A pair made of silicon-site vanadium and a native carbon interstitial in 4H-silicon carbide (4H polytype, charge 0, Cs symmetry, local vibrational mode: the highest of 3, mainly a stretch of C-C) was studied in r²SCAN, where its isotope shift of the harmonic wavenumber (¹³C in place of ¹²C at the defect's C) equals -34.0 cm-1 and its isotope shift of the harmonic wavenumber (¹³C in place of ¹²C at a C 1.35 Å from the defect's C) equals -23.0 cm-1. Within r²SCAN, Li(Zn) in zincite (zinc(II) oxide) (charge -1, C3v symmetry, local vibrational mode: the 2nd highest of 2, in a phonon gap) (remark: its lab check passed, but had no case like this) is found to have an isotope shift of the harmonic wavenumber (⁶Li in place of ⁷Li at the defect's Li) of 2.5 cm-1 and an isotope shift of the harmonic wavenumber (¹⁸O in place of ¹⁶O at an O 1.98 Å from the defect's Li) of -7.4 cm-1. Within r²SCAN, Mg on Ga's site next to O on As's site in zinc-blende GaAs in F-43m (charge 0, Cs symmetry, local vibrational mode: the 3rd highest of 4, shared by the defect's Mg and O) is found to have an isotope shift of the harmonic wavenumber (¹⁸O in place of ¹⁶O at the defect's O) of -4.7 cm-1 and an isotope shift of the harmonic wavenumber (²⁶Mg in place of ²⁴Mg at the defect's Mg) of -5.3 cm-1. Within r²SCAN, N on S's site next to O on S's site in 2H-MoS2 in P63/mmc (2H polytype, at the measured lattice, charge -1, C3v symmetry, local vibrational mode: the 2nd highest of 3, 2-fold degenerate) is found to have an isotope shift of the harmonic wavenumber (¹⁵N in place of ¹⁴N at the defect's N) of -15.7 cm-1 and an isotope shift of the harmonic wavenumber (¹⁸O in place of ¹⁶O at the defect's O) of -0.9 cm-1. Within r²SCAN, the As(C)–C(i) center in cubic diamond (carbon) (charge -1, Cs symmetry, local vibrational mode: the 5th highest of 5 found about its light atoms, mostly of atoms other than the defect's C) (remark: the defect has a further local mode, which wasn't calculated) is found to have an isotope shift of the harmonic wavenumber (¹³C in place of ¹²C at the defect's C) of -1.6 cm-1. The Si(Hf)–Si(Hf) center in zircon-type hafnium orthosilicate (charge +2, C1 symmetry, local vibrational mode: the highest of 4 found about its light atoms, in a phonon gap) was studied in r²SCAN (remark: its lab check passed, but had no case like this; further local modes may be missing), where its isotope shift of the harmonic wavenumber (³⁰Si in place of ²⁸Si at both of the defect's Si) equals -4.9 cm-1. The B(Ga)–Mn(Ga) center in alpha-gallium(III) nitride (charge +2, Cs symmetry, local vibrational mode: the 2nd highest of 8 found about its light atoms) was studied in r²SCAN, where its isotope shift of the harmonic wavenumber (¹⁰B in place of ¹¹B at the defect's B) equals 30.4 cm-1. The N(P)–Si(Ga) center in zinc-blende gallium(III) phosphide (charge -1, Cs symmetry, local vibrational mode: the 2nd highest of 8) was studied in r²SCAN, where its isotope shift of the harmonic wavenumber (¹⁵N in place of ¹⁴N at the defect's N) equals -17.7 cm-1. Within r²SCAN, the Cl(S)–H(i) center in 2H-tungsten disulphide (2H polytype, at the measured lattice, charge 0, Cs symmetry, local vibrational mode: the 5th highest of 6, mostly of atoms other than the defect's H, in a phonon gap) (remark: its lab check passed, but had no case like this) is found to have an isotope shift of the harmonic wavenumber (³⁷Cl in place of ³⁵Cl at a Cl 1.85 Å from the defect's H) of -5.7 cm-1. The Ge(Y)–O(i) center in cubic yttrium(III) oxide (charge +1, C1 symmetry, local vibrational mode: the only one found about its light atoms, mainly a stretch of O-O) was studied in r²SCAN (remark: its lab check passed, but had no case like this), where its isotope shift of the harmonic wavenumber (¹⁸O in place of ¹⁶O at the defect's O) equals -23.1 cm-1 and its isotope shift of the harmonic wavenumber (¹⁸O in place of ¹⁶O at an O 1.47 Å from the defect's O) equals -26.6 cm-1. Si on In's site next to interstitial O in bixbyite In2O3 in Ia-3 (charge +2, C1 symmetry, local vibrational mode: the 2nd highest of 5, mainly a stretch of O-Si) was studied in r²SCAN (remark: its lab check passed, but had no case like this), where its isotope shift of the harmonic wavenumber (³⁰Si in place of ²⁸Si at the defect's Si) equals -4.8 cm-1 and its isotope shift of the harmonic wavenumber (¹⁸O in place of ¹⁶O at an O 1.74 Å from the defect's Si) equals -24.5 cm-1. Within r²SCAN, the Si(In)–H(i) center in zinc-blende indium(III) phosphide in No. 216 (charge 0, C3v symmetry, local vibrational mode: the 4th highest of 7, mostly of atoms other than the defect's H and Si) (remark: may lie within the host's longitudinal optical band) is found to have an isotope shift of the harmonic wavenumber (³⁰Si in place of ²⁸Si at the defect's Si) of -0.4 cm-1. Within r²SCAN, Al on Zn's site next to Li on Zn's site in zinc-blende ZnSe in F-43m (charge 0, Cs symmetry, local vibrational mode: the 2nd highest of 6) is found to have an isotope shift of the harmonic wavenumber (⁶Li in place of ⁷Li at the defect's Li) of 29.5 cm-1. Within r²SCAN, the C(Ge)–Si(Ge) center in alpha-germanium (at the measured lattice, charge 0, C3v symmetry, local vibrational mode: the 2nd highest of 4, 2-fold degenerate) is found to have an isotope shift of the harmonic wavenumber (¹³C in place of ¹²C at the defect's C) of -17.3 cm-1 and an isotope shift of the harmonic wavenumber (³⁰Si in place of ²⁸Si at the defect's Si) of -0.9 cm-1.